Computed values

- Cs3Bi7O9Te3 (P63): r²SCAN mass per unit volume 6.10 g/cm^3, E_compound − E_competing phases 25 meV atom⁻¹, cohesive energy Ec 3.46 eV/atom
- KCu2H3P2O8F2 (C2/m, No. 12): r²SCAN formation energy per atom -1.83 eV/atom
- lanthanum tin telluride La6SnTe7 (P-1, No. 2): r²SCAN+rVV10 net magnetization 0.00 Bohr magnetons per atom
- Mo2Pt intermetallic (C2/m, No. 12): r²SCAN K0 280 GPa
- NiPt intermetallic (P2/m, No. 10), (001) slab, slab: large: r²SCAN H2O adsorption energy using the regularized-restored SCAN (r²SCAN) functional -0.72 eV, NH3 adsorption energy using the regularized-restored SCAN (r²SCAN) functional -1.11 eV, adsorption energy of H2O relative to that of NH3 at the r²SCAN level 0.39 eV
- copper germanide Cu6Ge (R-3m, No. 166): r²SCAN net magnetization 0.00 Bohr magnetons per atom
- NiHf3S6 (R3): r²SCAN mass per unit volume 6.54 g/cm^3, E_compound − E_competing phases 3 meV atom⁻¹, cohesive energy Ec 5.77 eV/atom
- MgPt2Zn (I4/mmm): r²SCAN volume 14.7 Å^3/atom
- sodium tantalum tungsten sulfide Na5TaWS8 (P-4, No. 81): r²SCAN volume 24.8 Å^3/atom
- cesium rubidium yttrium hydride Cs2RbYH6 (Fm-3m, No. 225): r²SCAN formation energy per atom -0.38 eV/atom
- palladium selenide Pd2Se (Pnma, No. 62): r²SCAN formation energy per atom -0.18 eV/atom
- BiMoO4Cl (C2/m, No. 12): r²SCAN+D4 formation energy per atom -1.76 eV/atom